thermal ALD of Rh on Rh(111) from Rh(MeCp)(chd), then O2, then H2 (doses: 10 Pa for 2 s then 100 Pa for 10 s then 100 Pa for 10 s, with 5 s purges, chd: 1,3-cyclohexadiene) was studied in a mean-field microkinetic model on rev-vdW-DF2 (worse than guessing on published processes) (remark: this model missed its lab check; the model has no sink for the precursor's carbon, so any that stays limits growth; self-limited growth), where its net Rh growth per cycle (100 °C) equals 0.46 atoms/nm², its net Rh growth per cycle (200 °C) equals 3.1 atoms/nm², its net Rh growth per cycle (300 °C) equals 2.2 atoms/nm² and its net Rh growth per cycle (400 °C) equals 1.6 atoms/nm².